DFT results

We ran r2SCAN meta-GGA on CaRuRh2Si2 (space group Imma, orthorhombic) and found that its volume per atom is 16 Å^3/atom.

When ScCoH3 (space group Cmcm, orthorhombic) is calculated with r2SCAN meta-GGA, the largest atomic magnetic moment is 0.64 Bohr magnetons, the magnetic polarization J is 0.00 T and the magnetic energy difference ΔE = E_other − E_FM (lowest-energy other order) is -50 meV per magnetic atom.

When Li3GaAs2 (space group Pn-3m) is calculated with r2SCAN meta-GGA, the mass per unit volume is 3.73 g cm⁻³, the crystal binding energy relative to isolated atoms is 2.82 eV/atom and the Fermi-level density of states is 0.20 per eV per atom.

We ran HSEsol on Cs2BiCuCl6 (space group P4/mmm) and found that its magnetic moment per atom is 0.0 μ_B/atom.

When InAl3Te6 (space group Cm, monoclinic) is calculated with r2SCAN meta-GGA, the volume per atom is 39 Å^3/atom.

We ran r²SCAN+U on BaLaCoPdO6 (space group R-3, rhombohedral) and found that its calculated electronic band gap is 1.0 eV.

We ran r²SCAN+rVV10 on TaPb7S2 (space group P-6m2) and found that its volume per atom is 27 Å^3/atom.

When LaPtH5 (space group Amm2, orthorhombic) is calculated with r2SCAN meta-GGA, the mass per unit volume is 7.55 g cm⁻³, the formation energy ΔE_cp relative to the most competing phases is 47 meV per atom and the crystal binding energy relative to isolated atoms is 3.53 eV/atom.

When K2Sc2GeSe5 (space group R3m) is calculated with r2SCAN meta-GGA, the high-frequency dielectric constant is 7.08.

When K2Fe3O6 (space group C2/m, monoclinic) is calculated with r²SCAN+U, the volume per atom is 13 Å^3/atom.

When KTaF6 (space group R-3) is calculated with r²SCAN0, the calculated electronic band gap is 9.9 eV.

When La2MnGaO6 (space group P21/c) is calculated with r²SCAN+rVV10, the magnetic moment per atom is 0.0 μ_B/atom.